Simulation summary

TlHf$_9$TaO$_{21}$ [P$\bar{1}$] by r2SCAN -> theoretical density 9.95 g/cm3, energy relative to competing phases 37 meV/atom, atomization energy per atom 7.53 eV/atom
Tl$_2$GeO$_3$ [P6$_3$/mmc] by HSEsol -> calculated energy gap 2.15 eV
Hf$_2$ZrTi$_2$Os$_5$Ir$_5$Al$_5$(201) slab [C2] by r2SCAN -> surface energy per unit area 2.71 J/m^2
bismuth niobate (BiNbO$_4$) [Cc] by r2SCAN -> theoretical density 7.18 g/cm3, energy relative to competing phases 14 meV/atom, atomization energy per atom 5.64 eV/atom; vs measured: BiNbO4 (phase not stated): density = 7.297 g/cm³ (from XRD lattice parameters)
Mg2SiS4 [Fd-3m] by G0W0@r2SCAN -> lowest direct E$_g$^QP (G0W0 from r2SCAN) 3.04 eV, G₀W₀/r²SCAN gap difference E$_g$(direct) − E$_g$(fundamental) 0.00 eV
RaSr2(O2)3 [C2/m] by r2SCAN -> E$_{form}$ -2.03 eV/atom
GaAsO4 [P2/c], (101) surface, atoms: as cut by r2SCAN+rVV10 -> depth of the valence band maximum below the vacuum level in semilocal DFT 8.85 eV, electron affinity (semilocal DFT) 4.86 eV
UTiNi$_2$H$_6$ [Amm2] by r2SCAN (remark: the magnetic order is undecided) -> highest magnetic moment on any atom 1.65 Bohr magnetons, magnetization 0.00 T, absolute spin polarisation at the Fermi level 0.00 %, min(E$_{non}$-FM) − E$_{FM}$ -2 meV per magnetic atom